{"compound": "Ge dangling bond (backed by two Ge and one Si) with N in place of the Ge near the interface of SiO2 on relaxed Si0.25Ge0.75(001)", "system": "within Si0.25Ge0.75, 0.5 Å from interface no. 2", "method": "TASK", "remark": "one site in one model; the same calculation in HSE06 missed its lab check", "transition level above valence band of Si0.25Ge0.75 (0/-1) [eV]": 0.81, "transition level above valence band of Si0.25Ge0.75 (-1/-2) [eV]": 0.63}